Calculated properties

Within PBEsol, LaNiO4 (space group P-1) is found to have a largest La–ligand distance in the first coordination shell of 2.557 Å. Sn2Bi2TeS4 (space group Cm, #8) was studied in SevenNet-l3i5 (machine-learned potential), where its average volume per atom equals 29.6 Å^3/atom.